1. orthorhombic stannous selenide (Pnma): HSE06 + spin-orbit coupling undoped carriers of each sign (600 K) 2.2e+15 per cm³, undoped carriers of each sign (900 K) 1.3e+17 per cm³
2. scandium sesquiselenide (Sc2Se3) (C2/m): HSE06 + spin-orbit coupling undoped carriers of each sign (600 K) 2.8e+14 per cm³, undoped carriers of each sign (900 K) 3.3e+16 per cm³
3. stannite ZnCu2SiTe4 (I-42m): r2SCAN + spin-orbit coupling (remark: The undoped crystal's own electrons and holes change the coefficient by 10 μV/K or more up to 10¹⁹ per cm³ at 600 K and up to 10¹⁹ at 900 K, and the second set's often at heavier doping and lower temperature too. Those values, of which some even have their sign reversed, hang on the gap, and on giving electrons and holes the same relaxation time. r2SCAN usually makes a gap too narrow. HSE06 gives these bands a gap of 0.84 eV) undoped carriers of each sign (300 K) 7.4e+15 per cm³, undoped carriers of each sign (600 K) 7.7e+17 per cm³, undoped carriers of each sign (900 K) 5.2e+18 per cm³
4. HgCd3S4 (mercury cadmium sulfide) (P-43m): HSE06 + spin-orbit coupling undoped carriers of each sign (900 K) 1.3e+15 per cm³
5. Mg2HgTe3 (magnesium mercury telluride) (Cc): r2SCAN + spin-orbit coupling undoped carriers of each sign (900 K) 3.1e+15 per cm³
6. Sb2Te2Se (R3m): HSE06 + spin-orbit coupling undoped carriers of each sign (300 K) 1.1e+16 per cm³, undoped carriers of each sign (600 K) 8.5e+17 per cm³, undoped carriers of each sign (900 K) 6.3e+18 per cm³
7. Ge3As2Te6 (R3m): r2SCAN + spin-orbit coupling (remark: The undoped crystal's own electrons and holes change the coefficient by 10 μV/K or more up to 10²⁰ per cm³ at 300 K, up to 10²⁰ at 600 K and up to 10²⁰ at 900 K, and the second set's often at heavier doping and lower temperature too. Those values hang on the overlap, and on giving electrons and holes the same relaxation time. r2SCAN can close a real gap. HSE06 gives these bands no gap) undoped carriers of each sign (300 K) 6.4e+19 per cm³, undoped carriers of each sign (600 K) 1.1e+20 per cm³, undoped carriers of each sign (900 K) 1.9e+20 per cm³
8. SrNiC2 (strontium nickel carbide) (Amm2): HSE06 + spin-orbit coupling undoped carriers of each sign (300 K) 1.6e+15 per cm³, undoped carriers of each sign (600 K) 7.1e+17 per cm³, undoped carriers of each sign (900 K) 7.6e+18 per cm³
9. SnMgAsP (I212121): HSE06 + spin-orbit coupling undoped carriers of each sign (900 K) 6.5e+14 per cm³
10. Bi3SbS6 (P21/m): HSE06 + spin-orbit coupling undoped carriers of each sign (600 K) 1.5e+15 per cm³, undoped carriers of each sign (900 K) 1.4e+17 per cm³
11. α-Ce(SO4)2·4H2O: r2SCAN + spin-orbit coupling (remark: The undoped crystal's own electrons and holes change the coefficient by 10 μV/K or more up to 10¹⁸ per cm³ at 900 K, and the second set's often at heavier doping and lower temperature too. Those values hang on the gap, and on giving electrons and holes the same relaxation time. r2SCAN usually makes a gap too narrow. HSE06 gives these bands a gap of 2.56 eV; The holes are so heavy that they may hop rather than move in bands, which the calculation assumes) undoped carriers of each sign (900 K) 1.7e+18 per cm³
12. dibismuth tritelluride (Bi2Te3) (Fmm2): HSE06 + spin-orbit coupling undoped carriers of each sign (300 K) 5.2e+17 per cm³, undoped carriers of each sign (600 K) 8.7e+18 per cm³, undoped carriers of each sign (900 K) 2.8e+19 per cm³
13. rhombohedral barium bismuth oxide: HSE06 + spin-orbit coupling undoped carriers of each sign (600 K) 2e+17 per cm³, undoped carriers of each sign (900 K) 2.8e+18 per cm³
14. TlAgS (thallium silver sulfide) (Pnma): HSE06 + spin-orbit coupling undoped carriers of each sign (600 K) 3.5e+15 per cm³, undoped carriers of each sign (900 K) 1.5e+17 per cm³
15. Sb2TeS2 (R3m): r2SCAN + spin-orbit coupling (remark: The undoped crystal's own electrons and holes change the coefficient by 10 μV/K or more up to 10¹⁸ per cm³ at 600 K and up to 10¹⁹ at 900 K, and the second set's often at heavier doping and lower temperature too. Those values hang on the gap, and on giving electrons and holes the same relaxation time. r2SCAN usually makes a gap too narrow. HSE06 gives these bands a gap of 0.70 eV) undoped carriers of each sign (300 K) 1.1e+15 per cm³, undoped carriers of each sign (600 K) 4.8e+17 per cm³, undoped carriers of each sign (900 K) 5.2e+18 per cm³
16. In4SeS5 (Pmmn): HSE06 + spin-orbit coupling undoped carriers of each sign (900 K) 1.7e+16 per cm³
17. thorium tritelluride (ThTe3) (P21/m): HSE06 + spin-orbit coupling undoped carriers of each sign (600 K) 6.2e+16 per cm³, undoped carriers of each sign (900 K) 1.6e+18 per cm³
18. samarium ditelluride (SmTe2) (P4/nmm): r2SCAN + spin-orbit coupling (remark: The undoped crystal's own electrons and holes change the coefficient by 10 μV/K or more up to 10²⁰ per cm³ at 300 K, up to 10²¹ at 600 K and up to 10²¹ at 900 K, and the second set's often at heavier doping and lower temperature too. Those values hang on the overlap, and on giving electrons and holes the same relaxation time. r2SCAN can close a real gap) undoped carriers of each sign (300 K) 2.7e+21 per cm³, undoped carriers of each sign (600 K) 2.7e+21 per cm³, undoped carriers of each sign (900 K) 2.7e+21 per cm³
19. BaBiAlS4 (P21/m): r2SCAN + spin-orbit coupling undoped carriers of each sign (900 K) 5.8e+15 per cm³
20. SmCdGa (P-62m): r2SCAN + spin-orbit coupling (remark: The undoped crystal's own electrons and holes change the coefficient by 10 μV/K or more up to 10²⁰ per cm³ at 300 K, up to 10²¹ at 600 K and up to 10²¹ at 900 K, and the second set's often at heavier doping and lower temperature too. Those values, of which some even have their sign reversed, hang on the overlap, and on giving electrons and holes the same relaxation time. r2SCAN can close a real gap. In the DFT code and without spin-orbit coupling, HSE06 gives these bands no gap) undoped carriers of each sign (300 K) 2.8e+20 per cm³, undoped carriers of each sign (600 K) 3.3e+20 per cm³, undoped carriers of each sign (900 K) 4.4e+20 per cm³
21. Sr3Al2As4 (strontium aluminum arsenide) (C2/c): r2SCAN + spin-orbit coupling undoped carriers of each sign (900 K) 7.6e+15 per cm³
22. PdSe2 (C2/c): HSE06 + spin-orbit coupling undoped carriers of each sign (600 K) 2.2e+17 per cm³, undoped carriers of each sign (900 K) 4.1e+18 per cm³
23. NiSi64 (nickel silicide) (P-43m): HSE06 + spin-orbit coupling undoped carriers of each sign (600 K) 4.9e+15 per cm³, undoped carriers of each sign (900 K) 2.5e+17 per cm³
24. BiGaS3 (bismuth gallium sulfide) (Ama2): r2SCAN + spin-orbit coupling undoped carriers of each sign (900 K) 9.8e+15 per cm³
25. InBiSeS2 (P21/m): r2SCAN + spin-orbit coupling (remark: The undoped crystal's own electrons and holes change the coefficient by 10 μV/K or more up to 10¹⁸ per cm³ at 900 K, and the second set's often at heavier doping and lower temperature too. Those values hang on the gap, and on giving electrons and holes the same relaxation time. r2SCAN usually makes a gap too narrow. HSE06 gives these bands a gap of 1.35 eV) undoped carriers of each sign (600 K) 4.9e+15 per cm³, undoped carriers of each sign (900 K) 3.2e+17 per cm³
26. BaAg2S2 (P-3m1): r2SCAN + spin-orbit coupling undoped carriers of each sign (900 K) 1.2e+16 per cm³
27. NbNiB2 (niobium nickel boride) (Pnma): r2SCAN + spin-orbit coupling (remark: The undoped crystal's own electrons and holes change the coefficient by 10 μV/K or more up to 10²¹ per cm³ at 300 K, up to 10²¹ at 600 K and up to 10²¹ at 900 K, and the second set's often at heavier doping and lower temperature too. Those values, of which some even have their sign reversed, hang on the overlap, and on giving electrons and holes the same relaxation time. r2SCAN can close a real gap) undoped carriers of each sign (300 K) 2.6e+21 per cm³, undoped carriers of each sign (600 K) 2.9e+21 per cm³, undoped carriers of each sign (900 K) 3.2e+21 per cm³
28. K2S5 (P212121): r2SCAN + spin-orbit coupling undoped carriers of each sign (900 K) 3.4e+15 per cm³
29. HgCdS2 (Pna21): r2SCAN + spin-orbit coupling (remark: The undoped crystal's own electrons and holes change the coefficient by 10 μV/K or more up to 10¹⁹ per cm³ at 900 K, and the second set's often at heavier doping and lower temperature too. Those values hang on the gap, and on giving electrons and holes the same relaxation time. r2SCAN usually makes a gap too narrow. HSE06 gives these bands a gap of 1.33 eV) undoped carriers of each sign (600 K) 1.6e+16 per cm³, undoped carriers of each sign (900 K) 3.4e+17 per cm³
30. LuBiO2 (lutetium bismuth oxide) (R-3m): r2SCAN + spin-orbit coupling (remark: The undoped crystal's own electrons and holes change the coefficient by 10 μV/K or more up to 10²¹ per cm³ at 300 K, up to 10²¹ at 600 K and up to 10²¹ at 900 K, and the second set's often at heavier doping and lower temperature too. Those values, of which some even have their sign reversed, hang on the overlap, and on giving electrons and holes the same relaxation time. r2SCAN can close a real gap. HSE06 gives these bands no gap) undoped carriers of each sign (300 K) 5.4e+21 per cm³, undoped carriers of each sign (600 K) 5.4e+21 per cm³, undoped carriers of each sign (900 K) 5.4e+21 per cm³
31. In2AsP (P-4m2): r2SCAN + spin-orbit coupling (remark: The undoped crystal's own electrons and holes change the coefficient by 10 μV/K or more up to 10¹⁸ per cm³ at 600 K and up to 10¹⁹ at 900 K, and the second set's often at heavier doping and lower temperature too. Those values hang on the gap, and on giving electrons and holes the same relaxation time. r2SCAN usually makes a gap too narrow. HSE06 gives these bands a gap of 0.81 eV) undoped carriers of each sign (300 K) 7e+13 per cm³, undoped carriers of each sign (600 K) 4e+16 per cm³, undoped carriers of each sign (900 K) 4.6e+17 per cm³
32. Zn2SnO4 (Cmmm): r2SCAN + spin-orbit coupling (remark: The undoped crystal's own electrons and holes change the coefficient by 10 μV/K or more up to 10¹⁸ per cm³ at 900 K, and the second set's often at heavier doping and lower temperature too. Those values hang on the gap, and on giving electrons and holes the same relaxation time. r2SCAN usually makes a gap too narrow. HSE06 gives these bands a gap of 2.49 eV) undoped carriers of each sign (900 K) 3.3e+16 per cm³